Simulation summary

Q: What does PBEsol ΔSCF on r²SCAN+rVV10 geometries give for a surface Hf atom (bonded to 6 O; 0.8 Å below the adsorbate-free surface's top heavy atom) beside intact adsorbed BF3 on bare m-HfO₂(001) surface (surface coverage 0.95 nm⁻²) (remark: its lab check passed, but had no case like this; the surface is metastable, as it has a lower form; partly dissociated, with a bond stretched by over 18%; at best metastable, as a reacted form is lower; a bond of the surface opens; less sure for a transition metal in a compound)?
A: The XPS chemical shift of Hf 4f7/2 from the substrate component is 0.09 eV.